With PBE, we obtain for GeHf2O6 [No. 5] a lowest optical phonon frequency at Γ (imaginary shown as negative) of 66.88 cm-1.